Simulation summary

WC predicts that a neutral Ge antisite on the Li site (site 2 of 2) in Li2PbGeCl6 (R3, rhombohedral) (relative to the pure elements, supercell of 40 atoms) (remark: doubtful: it includes the strain energy of another functional's geometry) has a defect formation energy of 4.49 eV. r2SCAN meta-GGA predicts that Zn replacing Mn in Ca2MnSbO6 (P21/m, monoclinic) (1-in-4 replacement) (remark: not the ground state) has a substitution energy of 1.79 eV. rev-vdW-DF2 gives the (100) surface of MgAuZn2 (I-4m2) (8.1 Å film) (remark: doubtful: it includes the strain energy of another functional's geometry) a surface energy of 1.03 J/m2. HSE06 hybrid DFT predicts that Ti substituting for Y in perovskite YGaO3 (Pnma) (1 in 8) has a lattice constant a of 5.498 Å, a lattice constant b of 7.529 Å, a lattice constant c of 5.217 Å, a mean distance from the doped site to its 8 nearest neighbours of 2.319 Å and a change in volume per atom of -1.299 %. GGA-PBEsol gives Sr2PbZr3F18 (Immm, orthorhombic) an energy of formation of -3.65 eV/atom. optB86b-vdW+U predicts that HoFe2B2 (I4/mmm, tetragonal) has a net moment of 1.05 μB/atom. EAM (force field) predicts that Ni7Cu3 (C2/m, monoclinic) has a volume of 11.2 Å³/atom. PET-MAD-S 1.6 (machine-learned potential) predicts that Nb replacing Mo in A15 Mo3Ge (Pm-3n, cubic) (1-in-24 replacement) has a substitution energy of -0.42 eV. r2SCAN meta-GGA predicts that ZrTi2Nb6 (010) (C2/m, monoclinic) (d_slab = 4.6 Å) has a surface energy of 1.98 J/m2. MACE-MPA-0 (machine-learned potential) gives Y4InGa3Al8 (I4/mmm, tetragonal) an energy of formation of -0.43 eV/atom. HSE12 predicts that TlCdCrCl6 (11-20) (P312, trigonal) (d_slab = 13.0 Å) has a theoretical band gap of 3.55 eV. r²SCAN+SOC predicts that MgAgCu2 (100) (I4/mmm, tetragonal) (d_slab = 9.6 Å) has a theoretical band gap of 0.00 eV. r2SCAN meta-GGA gives Zn replacing Nb in niobium monosulfide (P3m1, trigonal) (1-in-18 replacement) a lattice constant a of 3.300 Å, a lattice constant c of 3.327 Å, a mean distance from the doped site to its 6 nearest neighbours of 2.539 Å and a change in volume per atom of 0.420 %. HSE06 hybrid DFT gives Re replacing Mo (site 3 of 4) in Nb3Mo13 (Pm-3m, cubic) (1-in-26 replacement) a substitution energy of -0.23 eV. r2SCAN meta-GGA predicts that a (001) slab of PtCu2 (approximately 11 Å thick) has a work function of 5.27 eV. r²SCAN+SOC gives the (100) surface of Ta2Nb4CN5 (C2/m) (11.3 Å film) a work function of 3.61 eV.